[DFT-r2SCAN] amorphous InGaZnO4, O atom (bonded to 2 In and 1 Zn; to 2 In and 2 Zn without the defect; 3.44 Å from the defect) at interstitial H (charge -1; as H on metal; nearest metals Ga at 1.6 Å, Zn at 1.8 Å, Zn at 2.9 Å, Zn at 3.2 Å and Zn at 3.3 Å) (remark: such values missed their lab check; a learned potential made the glass; the structure isn't a minimum in HSE06; usually not the lowest form at this charge): ¹⁷O NMR quadrupolar coupling parameter C_Q = 3.21 MHz, electric-field-gradient (EFG) asymmetry η = 0.47
[HSE06 on r2SCAN geometries] amorphous Ga-Zn mixed oxide with a molar Ga-to-Zn ratio of 2:1, O atom (bonded to 1 Ga and 3 Zn at 1.87 to 2.26 Å), non-defective cell, melt-quench realization 1 (remark: such values missed their lab check; a learned potential made the glass): ¹⁷O NMR quadrupolar coupling parameter C_Q = -2.80 MHz
[HSE06 on r2SCAN geometries] amorphous mixed oxide of indium, gallium and zinc in the atomic proportions 1:4:1, O atom (bonded to 1 In and 2 Ga at 1.87 to 2.24 Å), non-defective cell, melt-quench realization 2 (remark: such values missed their lab check; a learned potential made the glass): ¹⁷O NMR quadrupolar coupling parameter C_Q = 4.95 MHz
[LAK on r2SCAN geometries] amorphous In-Ga-Zn oxide (In:Ga:Zn = 2:1:2), O atom (bonded to 1 In, 1 Ga and 2 Zn at 1.97 to 2.12 Å), defect-free, quenched sample 4 (remark: such values missed their lab check; a learned potential made the glass): ¹⁷O NMR quadrupolar coupling parameter C_Q = 2.08 MHz
[DFT-r2SCAN] amorphous mixed oxide of indium, gallium and zinc in the atomic proportions 5:1:3, O atom (bonded to 3 In and 1 Zn; 3.62 Å from the defect) at interstitial H (charge +1; as a hydroxyl; nearest metals Zn at 2.4 Å, In at 2.7 Å, In at 2.9 Å, In at 2.9 Å and In at 2.9 Å) (remark: such values missed their lab check; a learned potential made the glass; includes a lasting rearrangement of the glass): ¹⁷O NMR quadrupolar coupling parameter C_Q = 2.81 MHz, electric-field-gradient (EFG) asymmetry η = 0.63
[HSE06 on r2SCAN geometries] amorphous In-Ga-Zn oxide (In:Ga:Zn = 4:2:3), O atom (bonded to 1 In and 3 Zn; 3.61 Å from the defect) at an O vacancy (charge 0; the missing O was bonded to 1 In, 1 Ga and 1 Zn; nearest metals Ga at 1.6 Å, Zn at 1.7 Å, In at 2.3 Å, In at 3.0 Å and Zn at 3.1 Å) (remark: such values missed their lab check; a learned potential made the glass): ¹⁷O NMR quadrupolar coupling parameter C_Q = 2.59 MHz
[LAK on r2SCAN geometries] amorphous In-Ga-Zn oxide (In:Ga:Zn = 2:1:1), O atom (bonded to 1 In, 1 Ga and 1 Zn at 1.83 to 2.12 Å), defect-free, quenched sample 2 (remark: such values missed their lab check; a learned potential made the glass): ¹⁷O NMR quadrupolar coupling parameter C_Q = 4.52 MHz
[HSE06 on r2SCAN geometries] amorphous mixed oxide of indium, gallium and zinc in the atomic proportions 1:1:2, O atom (bonded to 1 In and 3 Zn; 2.71 Å from the defect) at interstitial H (charge -1; as a hydroxyl; nearest metals Zn at 2.5 Å, Zn at 2.5 Å, Zn at 2.6 Å, Ga at 2.7 Å and In at 2.8 Å) (remark: such values missed their lab check; a learned potential made the glass; metals trap two of the electrons, and in HSE06 such forms are almost never as stable as charge +1; includes a lasting rearrangement of the glass): ¹⁷O NMR quadrupolar coupling parameter C_Q = 4.33 MHz
[LAK on r2SCAN geometries] amorphous mixed oxide of indium, gallium and zinc in the atomic proportions 1:3:6, O atom (bonded to 2 Ga and 2 Zn; 3.45 Å from the defect) at interstitial H (charge -1; as a hydroxyl; nearest metals Zn at 2.3 Å, Zn at 2.4 Å, Ga at 2.4 Å, Zn at 2.7 Å and Zn at 2.9 Å) (remark: such values missed their lab check; a learned potential made the glass; metals trap two of the electrons, and in HSE06 such forms are almost never as stable as charge +1): ¹⁷O NMR quadrupolar coupling parameter C_Q = 1.90 MHz
[LAK on r2SCAN geometries] amorphous In2O3, O atom (bonded to 3 In; 2.58 Å from the defect) at interstitial H (charge -1; as H on metal; nearest metals In at 2.0 Å, In at 2.0 Å, In at 2.6 Å, In at 2.8 Å and In at 3.4 Å) (remark: such values missed their lab check; a learned potential made the glass; usually not the lowest form at this charge): ¹⁷O NMR quadrupolar coupling parameter C_Q = 4.64 MHz
[DFT-r2SCAN] amorphous mixed oxide of indium, gallium and zinc in the atomic proportions 3:1:1, O atom (bonded to 2 In and 2 Ga; 3.98 Å from the defect) at interstitial H (charge -1; as a hydroxyl; nearest metals In at 2.7 Å, In at 2.7 Å, In at 2.9 Å, In at 3.0 Å and Ga at 3.0 Å) (remark: such values missed their lab check; a learned potential made the glass; metals trap two of the electrons, and in HSE06 such forms are almost never as stable as charge +1): ¹⁷O NMR quadrupolar coupling parameter C_Q = 2.86 MHz, electric-field-gradient (EFG) asymmetry η = 0.49
[HSE06 on r2SCAN geometries] amorphous Ga-Zn mixed oxide with a molar Ga-to-Zn ratio of 1:5, O atom (bonded to 4 Zn at 1.92 to 2.15 Å), non-defective cell, melt-quench realization 1 (remark: such values missed their lab check; a learned potential made the glass): ¹⁷O NMR quadrupolar coupling parameter C_Q = 2.87 MHz
[LAK on r2SCAN geometries] amorphous mixed oxide of indium, gallium and zinc in the atomic proportions 3:2:1, O atom (bonded to 1 In and 2 Ga; 2.86 Å from the defect) at an O vacancy (charge 0; the missing O was bonded to 2 In and 1 Ga; nearest metals In at 1.8 Å, In at 2.3 Å, Ga at 2.6 Å, Ga at 3.0 Å and Ga at 3.3 Å) (remark: such values missed their lab check; a learned potential made the glass; it may ionize in a larger cell): ¹⁷O NMR quadrupolar coupling parameter C_Q = 5.49 MHz
[DFT-r2SCAN] amorphous In-Ga mixed oxide with a molar In-to-Ga ratio of 1:5, O atom (bonded to 1 In and 2 Ga; 3.37 Å from the defect) at an O vacancy (charge 0; the missing O was bonded to 4 Ga; nearest metals Ga at 1.3 Å, Ga at 1.6 Å, Ga at 2.3 Å, Ga at 2.3 Å and Ga at 3.4 Å) (remark: such values missed their lab check; a learned potential made the glass): ¹⁷O NMR quadrupolar coupling parameter C_Q = 7.01 MHz, electric-field-gradient (EFG) asymmetry η = 0.12
[HSE06 on r2SCAN geometries] amorphous mixed oxide of indium, gallium and zinc in the atomic proportions 1:2:1, O atom (bonded to 2 Ga and 1 Zn; to 3 Ga without the defect; 2.60 Å from the defect) at an O vacancy holding one H (charge -1; as H on metal; the missing O was bonded to 3 Ga; nearest metals Ga at 1.4 Å, Zn at 2.0 Å, Ga at 2.3 Å, Zn at 3.0 Å and Ga at 3.2 Å) (remark: such values missed their lab check; a learned potential made the glass; metals trap two of the electrons, and in HSE06 such forms are almost never as stable as charge +1): ¹⁷O NMR quadrupolar coupling parameter C_Q = 4.59 MHz
[LAK on r2SCAN geometries] amorphous mixed oxide of indium, gallium and zinc in the atomic proportions 10:1:1, O atom (bonded to 3 In; to 4 In without the defect; 2.55 Å from the defect) at interstitial H (charge +1; as a hydroxyl; nearest metals In at 2.5 Å, In at 2.6 Å, In at 2.7 Å, In at 2.9 Å and In at 3.1 Å) (remark: such values missed their lab check; a learned potential made the glass; includes a lasting rearrangement of the glass): ¹⁷O NMR quadrupolar coupling parameter C_Q = 3.75 MHz
[LAK on r2SCAN geometries] amorphous mixed oxide of indium, gallium and zinc in the atomic proportions 3:1:2, O atom (bonded to 1 In and 2 Zn; to 2 In and 2 Zn without the defect; 2.65 Å from the defect) at an O vacancy (charge +2; the missing O was bonded to 3 In and 1 Zn; nearest metals Zn at 1.9 Å, In at 2.3 Å, In at 2.4 Å, In at 2.6 Å and In at 3.4 Å) (remark: such values missed their lab check; a learned potential made the glass; includes a lasting rearrangement of the glass): ¹⁷O NMR quadrupolar coupling parameter C_Q = -3.22 MHz
[HSE06 on r2SCAN geometries] amorphous In-Ga-Zn oxide (In:Ga:Zn = 5:1:6), O atom (bonded to 1 In and 3 Zn; 3.00 Å from the defect) at an O vacancy holding one H (charge +1; as H on metal; the missing O was bonded to 1 In and 3 Zn; nearest metals Zn at 1.8 Å, In at 2.1 Å, Zn at 2.4 Å, Zn at 2.4 Å and In at 3.6 Å) (remark: such values missed their lab check; a learned potential made the glass): ¹⁷O NMR quadrupolar coupling parameter C_Q = 2.71 MHz
[DFT-r2SCAN] amorphous In-Ga mixed oxide with a molar In-to-Ga ratio of 2:1, O atom (bonded to 3 In and 1 Ga at 1.93 to 2.29 Å) (the higher in coupling of 2 such), non-defective cell, melt-quench realization 2 (remark: such values missed their lab check; a learned potential made the glass): ¹⁷O NMR quadrupolar coupling parameter C_Q = 1.90 MHz, electric-field-gradient (EFG) asymmetry η = 0.81
[LAK on r2SCAN geometries] amorphous In-Ga mixed oxide with a molar In-to-Ga ratio of 3:1, O atom (bonded to 4 In; 2.90 Å from the defect) at an O vacancy holding two H (charge 0; as two H on metals; the missing O was bonded to 3 In; nearest metals In at 1.9 Å, In at 2.1 Å, In at 2.1 Å, In at 3.7 Å and In at 3.7 Å) (remark: such values missed their lab check; a learned potential made the glass): ¹⁷O NMR quadrupolar coupling parameter C_Q = 3.95 MHz